First-principles data

When substitutional Bi on the P site in tetragonal GaBP2 (space group P-4m2) (1/16 substitution) is calculated with CAM-B3LYP, the calculated widest gap near the Fermi level is 3.468 eV and the calculated gap between filled and empty levels is 3.468 eV.
We ran rVV10 on an ultrathin sheet of monoclinic ZrSnS2Te2 (space group Pm) (5 layers thick) (remark: doubtful) and found that its cleavage energy is 0.39 J/m2.
We ran HSE06 on a (110)-oriented surface of tetragonal Ba-La-Au compound Ba2LaAu (space group P4mm) (8.3 Å thick) and found that its work function is 2.30 eV.
We ran r2SCAN+SOC on a (10-10)-oriented surface of rhombohedral Mg-Sc-Hf compound MgSc2Hf (space group R-3m) (5.5 Å thick) and found that its work function is 3.51 eV.